Computed values

amorphous InGaZnO_x (In/Ga/Zn molar ratio 2/3/1), Ga atom (bonded to 4 O; to 5 O without the defect; 3.06 Å from the defect) at interstitial H (charge -1; as a hydroxyl; nearest metals Ga at 2.3 Å, Zn at 2.5 Å, In at 2.6 Å, Ga at 3.1 Å and In at 3.1 Å)
functional: LAK on r²SCAN geometries
remark: such values missed their lab check; a learned potential made the glass; metals trap two of the electrons, and in HSE06 such forms are almost never as stable as charge +1; includes a lasting rearrangement of the glass; the sign means little, as η is near 1
⁷¹Ga quadrupolar coupling constant C_Q: 9.3 MHz

amorphous InGaZnO_x (In/Ga/Zn molar ratio 1/4/1), Ga atom (bonded to 5 O; 3.89 Å from the defect) at an O vacancy holding one H (charge +1; as H on metal; the missing O was bonded to 2 Ga and 1 Zn; nearest metals Zn at 1.6 Å, Ga at 1.7 Å, Ga at 3.1 Å, Ga at 3.1 Å and Ga at 3.3 Å)
functional: LAK on r²SCAN geometries
remark: such values missed their lab check; a learned potential made the glass
⁷¹Ga quadrupolar coupling constant C_Q: -13.5 MHz

amorphous Ga2O3 (a-Ga2O3), Ga atom (bonded to 4 O; to 5 O without the defect; 2.18 Å from the defect) at an O vacancy holding one H (charge +1; as H on metal; the missing O was bonded to 3 Ga; nearest metals Ga at 1.9 Å, Ga at 1.9 Å, Ga at 2.2 Å, Ga at 3.2 Å and Ga at 3.4 Å)
functional: LAK on r²SCAN geometries
remark: such values missed their lab check; a learned potential made the glass
⁷¹Ga quadrupolar coupling constant C_Q: 28.4 MHz

non-crystalline In-Ga oxide of metal composition In:Ga = 2:1, Ga atom (bonded to 4 O; 3.25 Å from the defect) at an O vacancy holding two H (charge +2; as one H on metal and a hydroxyl; the missing O was bonded to 2 In and 2 Ga; nearest metals Ga at 1.8 Å, Ga at 1.9 Å, In at 2.7 Å, In at 3.2 Å and Ga at 3.5 Å)
functional: LAK on r²SCAN geometries
remark: such values missed their lab check; a learned potential made the glass; includes a lasting rearrangement of the glass
⁷¹Ga quadrupolar coupling constant C_Q: 18.6 MHz

a-InGaZnO4 cooled at a rate of 3 × 10¹² K/s, Ga atom (bonded to 4 O at 1.80 to 2.00 Å), defect-free, quenched sample 6
functional: r2SCAN
remark: such values missed their lab check; a learned potential made the glass
⁷¹Ga quadrupolar coupling constant C_Q: 24.0 MHz
asymmetry parameter η of the electric field gradient tensor: 0.71

non-crystalline In-Ga oxide of metal composition In:Ga = 1:5, Ga atom (bonded to 4 O at 1.82 to 1.89 Å), defect-free, quenched sample 5
functional: r2SCAN
remark: such values missed their lab check; a learned potential made the glass
⁷¹Ga quadrupolar coupling constant C_Q: -18.0 MHz
asymmetry parameter η of the electric field gradient tensor: 0.62

non-crystalline Ga-Zn oxide of metal composition Ga:Zn = 1:5, Ga atom (bonded to 4 O; 3.60 Å from the defect) at an O vacancy holding one H (charge +1; as H on metal; the missing O was bonded to 2 Ga and 1 Zn; nearest metals Ga at 1.7 Å, Zn at 2.0 Å, Ga at 2.9 Å, Zn at 3.1 Å and Ga at 3.4 Å)
functional: HSE06 on r²SCAN geometries
remark: such values missed their lab check; a learned potential made the glass
⁷¹Ga quadrupolar coupling constant C_Q: -11.1 MHz

amorphous Ga-Zn oxide (Ga:Zn = 2:1), Ga atom (bonded to 4 O; 3.94 Å from the defect) at an O vacancy (charge 0; the missing O was bonded to 2 Ga and 1 Zn; nearest metals Zn at 1.3 Å, Ga at 1.6 Å, Ga at 2.8 Å, Ga at 3.2 Å and Ga at 3.5 Å)
functional: LAK on r²SCAN geometries
remark: such values missed their lab check; a learned potential made the glass; includes a lasting rearrangement of the glass
⁷¹Ga quadrupolar coupling constant C_Q: -22.8 MHz

non-crystalline Ga-Zn oxide of metal composition Ga:Zn = 1:1, Ga atom (bonded to 4 O; 2.95 Å from the defect) at interstitial H (charge -1; as a hydroxyl; nearest metals Zn at 2.5 Å, Ga at 2.5 Å, Zn at 2.5 Å, Ga at 2.6 Å and Ga at 3.0 Å)
functional: HSE06 on r²SCAN geometries
remark: such values missed their lab check; a learned potential made the glass; metals trap two of the electrons; includes a lasting rearrangement of the glass
⁷¹Ga quadrupolar coupling constant C_Q: -17.6 MHz

amorphous InGaZnO_x (In/Ga/Zn molar ratio 1/3/2), Ga atom (bonded to 4 O; 3.98 Å from the defect) at an O vacancy (charge 0; the missing O was bonded to 3 Ga; nearest metals Ga at 1.6 Å, Ga at 2.5 Å, Zn at 2.6 Å, Ga at 2.6 Å and Ga at 3.3 Å)
functional: r2SCAN
remark: such values missed their lab check; a learned potential made the glass
⁷¹Ga quadrupolar coupling constant C_Q: 19.4 MHz
asymmetry parameter η of the electric field gradient tensor: 0.87

amorphous In-Ga-Zn oxide (In:Ga:Zn = 5:1:3), Ga atom (bonded to 4 O; to 5 O without the defect; 3.37 Å from the defect) at interstitial H (charge -1; as a hydroxyl; nearest metals Zn at 2.3 Å, In at 2.6 Å, Ga at 2.8 Å, In at 2.9 Å and Zn at 3.0 Å)
functional: LAK on r²SCAN geometries
remark: such values missed their lab check; a learned potential made the glass; it may ionize in a larger cell; metals trap two of the electrons, and in HSE06 such forms are almost never as stable as charge +1
⁷¹Ga quadrupolar coupling constant C_Q: 15.1 MHz

non-crystalline In-Ga oxide of metal composition In:Ga = 1:1, Ga atom (bonded to 4 O; to 5 O without the defect; 2.41 Å from the defect) at an O vacancy (charge 0; the missing O was bonded to 3 In and 1 Ga; nearest metals In at 1.6 Å, In at 2.0 Å, Ga at 2.4 Å, In at 2.4 Å and In at 3.7 Å)
functional: HSE06 on r²SCAN geometries
remark: such values missed their lab check; a learned potential made the glass
⁷¹Ga quadrupolar coupling constant C_Q: 27.5 MHz

non-crystalline In-Ga oxide of metal composition In:Ga = 3:1, Ga atom (bonded to 4 O; 3.39 Å from the defect) at an O vacancy with one H 3.7 Å away (charge -1; as H on metal; the missing O was bonded to 2 In and 1 Ga; the metals nearest to the vacant site are In at 2.0 Å, In at 2.0 Å, In at 3.4 Å, In at 3.4 Å and In at 3.5 Å)
functional: LAK on r²SCAN geometries
remark: such values missed their lab check; a learned potential made the glass; metals trap two of the electrons, and in HSE06 such forms are almost never as stable as charge +1; the sign means little, as η is near 1
⁷¹Ga quadrupolar coupling constant C_Q: -9.6 MHz

amorphous Ga-Zn oxide (Ga:Zn = 5:1), Ga atom (bonded to 4 O; to 5 O without the defect; 2.26 Å from the defect) at an O vacancy holding two H (charge +2; as one H on metal and a hydroxyl; the missing O was bonded to 3 Ga; nearest metals Ga at 1.6 Å, Ga at 2.6 Å, Ga at 3.0 Å, Ga at 3.3 Å and Ga at 3.3 Å)
functional: r2SCAN
remark: such values missed their lab check; a learned potential made the glass; the sign means little, as η is near 1
⁷¹Ga quadrupolar coupling constant C_Q: -23.7 MHz
asymmetry parameter η of the electric field gradient tensor: 0.94

amorphous InGaZnO_x (In/Ga/Zn molar ratio 2/1/3), Ga atom (bonded to 5 O at 1.91 to 2.10 Å), defect-free, quenched sample 5
functional: r2SCAN
remark: such values missed their lab check; a learned potential made the glass
⁷¹Ga quadrupolar coupling constant C_Q: 13.3 MHz
asymmetry parameter η of the electric field gradient tensor: 0.14

non-crystalline Ga-Zn oxide of metal composition Ga:Zn = 1:2, Ga atom (bonded to 4 O; 3.43 Å from the defect) at interstitial H (charge -1; as H on metal; nearest metals Zn at 1.6 Å, Ga at 2.9 Å, Zn at 3.0 Å, Zn at 3.2 Å and Ga at 3.4 Å)
functional: r2SCAN
remark: such values missed their lab check; a learned potential made the glass; usually not the lowest form at this charge
⁷¹Ga quadrupolar coupling constant C_Q: 13.0 MHz
asymmetry parameter η of the electric field gradient tensor: 0.43

amorphous InGaZnO_x (In/Ga/Zn molar ratio 3/2/1), Ga atom (bonded to 4 O at 1.85 to 1.90 Å), defect-free, quenched sample 3
functional: HSE06 on r²SCAN geometries
remark: such values missed their lab check; a learned potential made the glass
⁷¹Ga quadrupolar coupling constant C_Q: 10.9 MHz

non-crystalline In-Ga oxide of metal composition In:Ga = 1:2, Ga atom (bonded to 5 O; 2.36 Å from the defect) at interstitial H (charge -1; as a hydroxyl; nearest metals Ga at 2.4 Å, In at 2.8 Å, Ga at 2.9 Å, Ga at 3.1 Å and Ga at 3.4 Å)
functional: r2SCAN
remark: such values missed their lab check; a learned potential made the glass; metals trap two of the electrons, and in HSE06 such forms are almost never as stable as charge +1
⁷¹Ga quadrupolar coupling constant C_Q: 17.3 MHz
asymmetry parameter η of the electric field gradient tensor: 0.25

amorphous In-Ga-Zn oxide (In:Ga:Zn = 1:2:1), Ga atom (bonded to 5 O; 2.99 Å from the defect) at interstitial H (charge -1; as a hydroxyl; nearest metals In at 2.6 Å, In at 2.6 Å, Ga at 2.7 Å, Ga at 2.8 Å and Ga at 3.0 Å)
functional: LAK on r²SCAN geometries
remark: such values missed their lab check; a learned potential made the glass; metals trap two of the electrons, and in HSE06 such forms are almost never as stable as charge +1; includes a lasting rearrangement of the glass
⁷¹Ga quadrupolar coupling constant C_Q: 4.8 MHz